Task: estimate the transition-state theory on r2SCAN+rVV10 result for the etch step (*O)2Si(CH3)2 + HF(g) + H2O(g) → (*O)2SiF(CH3) + CH4(g) + H2O(g) (HF replacing CH3, with H2O as the proton's relay) on amorphous SiO2 with a surface Si-CH3 density of 4.1 nm⁻² (central Si with r(Si–O) = 1.64, 1.65 Å and r(Si–C) = 1.84, 1.85 Å before reaction, scissile bond 1.85 Å, A_cell = 1.45 nm²) (remark: this method missed its lab check on barriers; may include the release of crowding strain; one patch of a glass that a learned potential made; one site of one small amorphous model).
Answer: log10 of the rate constant of crossing the barrier in s⁻¹ (from the adsorbed state, 25 °C) -23.1, log10 of the rate constant of crossing the barrier in s⁻¹ (from the adsorbed state, 250 °C) -8.8 and log10 of the rate constant of crossing the barrier in s⁻¹ (from the adsorbed state, 600 °C) -1.2